Calculated properties

Bi/Si(110) / r2SCAN with HSE06 band edges / n-type barrier height: 0.60 eV / p-type barrier height: 0.52 eV
VB2/AlSb(110) / r2SCAN with HSE06 band edges (remark: this method failed its lab check) / n-type barrier height: 0.80 eV / p-type barrier height: 0.77 eV
CuGaS2(101)/SnS2(0001) / r2SCAN+rVV10 with HSE06 band edges / VBM of CuGaS2 relative to SnS2: 1.41 eV / CBM of CuGaS2 relative to SnS2: 1.31 eV
film of Cu(111) on rutile-structured SnO2(101) / r2SCAN+rVV10 with HSE06 band edges / n-type barrier height: -0.01 eV; vs experiment: Cu on SnO2: Schottky barrier for electrons 0.47 eV (298 K, photoresponse)
ErSb on SiGe(001) / r2SCAN with HSE06 band edges (remark: this method failed its lab check; 4f levels left out) / n-type barrier height: 0.28 eV / p-type barrier height: 0.75 eV
amorphous HfO2 on 4H-SiC / r2SCAN with hybrid band edges (remark: a learned potential made the glass; this method failed a lab check: barrier for electrons) / electron barrier height: 1.055 eV; vs experiment: the interface of HfO2 with SiC (4H): conduction band offset 1.1 eV (HfO2's edge is the higher)
cubic GaN(110)/BeO(11-20) / r2SCAN+rVV10 with HSE06 band edges / VBM of GaN relative to BeO: 1.95 eV / CBM of GaN relative to BeO: -4.64 eV
LaSi/GaAs(100) / r2SCAN with HSE06 band edges (remark: this method failed a lab check: a barrier's change between two contacts on one III–V crystal; this method failed a lab check: a barrier's change between two nitrides or other such compounds on Si or Ge) / n-type barrier height: 0.38 eV / p-type barrier height: 0.85 eV
P(010)/TeO2(101) / r2SCAN+rVV10 with HSE06 band edges / VBM of P relative to TeO2: 2.54 eV / CBM of P relative to TeO2: -1.20 eV
K(110) on ZrO2(001) (baddeleyite structure) / r2SCAN+rVV10 (remark: this method failed a lab check: a work of adhesion's change between two substrates) / separation work: 0.61 J m⁻² / min(W_sep, 2γ_metal): 0.26 J m⁻² / Young's contact angle: 0 °
InAs(110)/InGaSb2(100) [zincblende (110)], fit 3 / r2SCAN+rVV10 with dielectric-dependent hybrid r2SCAN band edges (remark: this method missed its lab check) / VBM of InAs relative to InGaSb2: -0.69 eV / CBM of InAs relative to InGaSb2: -0.46 eV
Ti0.9Zn0.1O1.38N0.35/GaN interface / r2SCAN with hybrid band edges (remark: a learned potential made the glass) / hole barrier height: -0.054 eV
Sr2GeSe4(100)/tetragonal HfO2(001) / r2SCAN+rVV10 with HSE06 band edges / VBM of Sr2GeSe4 relative to HfO2: 2.55 eV / CBM of Sr2GeSe4 relative to HfO2: -1.13 eV
Hf0.6Ga0.4O1.8/1L WS2 interface / dielectric-dependent PBE0 (remark: a learned potential made the glass; this method failed its lab check) / calculated band gap of the dielectric: 5.775 eV
ZrAl3/ZnSe(001) / r2SCAN / interface energy: 0.57 J m⁻²
ZnTe(110)/MgF2(110) / r2SCAN+rVV10 with HSE06 band edges / VBM of ZnTe relative to MgF2: 6.24 eV / CBM of ZnTe relative to MgF2: -1.36 eV
CdCN2(11-20)/LaScO3(100) / r2SCAN+rVV10 with HSE06 band edges / VBM of CdCN2 relative to LaScO3: 0.92 eV / CBM of CdCN2 relative to LaScO3: -1.32 eV
film of Be3Au on Al2O3 / r2SCAN (remark: a learned potential made the glass) / metal work function after separation from the dielectric: 4.171 eV / work of adhesion Wad for rigid separation: 2.463 J m⁻²
1L-WTeSe/1L-PtSTe / r2SCAN+rVV10 / binding energy per unit area: 16.08 meV/Å^2 / interlayer distance d: 3.672 Å / interface dipole barrier: 0.073 eV
crystalline VAlN2 on amorphous ZrO2 / r2SCAN (remark: a learned potential made the glass; this method failed its lab check) / metal gate effective work function: 3.625 eV
Ta3AlC2(0001) deposited on TaN(10-11) (P-6m2) / r2SCAN+rVV10 / ideal work of separation (W_sep): 4.98 J m⁻² / minimum interfacial distance: 2.42 Å / contact potential difference Φ(Ta3AlC2) − Φ(TaN): 0.75 eV
F-43m AlP(110) on R-3c LaAlO3(10-14) / r2SCAN+rVV10 / ideal work of separation (W_sep): 2.10 J m⁻² / minimum interfacial distance: 1.82 Å / potential step due to the interface dipole: 2.00 eV
AuSn(0001) deposited on GdScO3(110) / r2SCAN+rVV10 (remark: this method failed a lab check: work of separation) / ideal work of separation (W_sep): 0.93 J m⁻²
ZrS2(0001)/Sr2Si(001) / r2SCAN+rVV10 with HSE06 band edges / VBM of ZrS2 relative to Sr2Si: -1.08 eV / CBM of ZrS2 relative to Sr2Si: -0.20 eV